DFT results

At the DFT-PBEsol level, tetragonal BaYCuCoO₅ (space group P4mm, #99) (uniaxially strained by +3% along [100], zero transverse strain) (remark: doubtful: a control may not isolate what it is meant to, or may not be quite as described) shows a magnetic moment of 0.0 μB/atom.